Task: estimate the MACE-MPA-0+D3(BJ) (machine-learned potential) result for Rb3Cl2I (P-6m2).
Answer: lowest optical phonon at the zone centre (negative if imaginary) 42.44 cm⁻¹

When NaO3I (orthorhombic, Pnma) is measured, the refractive index is 1.58 (at 589 nm, least principal value).
Task: estimate the GGA-PBEsol result for NaO3I (P213).
Answer: lowest optical phonon at the zone centre (negative if imaginary) 68.61 cm⁻¹, mean electronic relative permittivity 3.565, long-wavelength refractive index (mean over directions) 1.888 and birefringence (extraordinary less ordinary index) 0.000

Q: What does SevenNet-0 (machine-learned potential) give for Ca2H3AsO6 (P-62m)?
A: The lowest optical phonon at the zone centre (negative if imaginary) is 78.66 cm⁻¹.

Task: estimate the GGA-PBE result for A-La2O3.
Answer: lowest optical phonon at the zone centre (negative if imaginary) 97.42 cm⁻¹

Task: estimate the rigid-ion Morse (force field) result for MgZnO2 (R-3m) (+1% uniaxial strain along [11-20], other dimensions held).
Answer: lowest optical phonon at the zone centre (negative if imaginary) 118.2 cm⁻¹

Q: What does PET-OMat-S (machine-learned potential) give for TaNbP2 (Pmm2)?
A: The lowest optical phonon at the zone centre (negative if imaginary) is 81.06 cm⁻¹.

Task: estimate the MACE-MPA-0 (machine-learned potential) result for CoCuAl2 (Fm-3m).
Answer: lowest optical phonon at the zone centre (negative if imaginary) 135.6 cm⁻¹

Q: What does r²SCAN give for Al2ScN3 (P3m1) (+4.5% uniaxial strain along [1-100])?
A: The lowest optical phonon at the zone centre (negative if imaginary) is 87.02 cm⁻¹, the mean electronic relative permittivity is 5.085 and the long-wavelength refractive index (mean over directions) is 2.255.